Computed values

1. cleavage of hydrogen from surface-bound CH₃OH, with CH₃O and H both staying adsorbed, on NiAl(100) terminated by aluminum: harmonic transition-state theory on rev-vdW-DF2 (remark: this method missed its lab check on barriers) decadic logarithm of the forward rate coefficient in s⁻¹ at 200 °C 12.0, decadic logarithm of the forward rate coefficient in s⁻¹ at 300 °C 12.1, decadic logarithm of the forward rate coefficient in s⁻¹ at 400 °C 12.3, log₁₀(k_−1/s⁻¹), reverse step, per site with θ = 1 for each reacting adsorbate, T = 300 °C -1.6, reactive sticking coefficient at 300 °C (log10) 0.0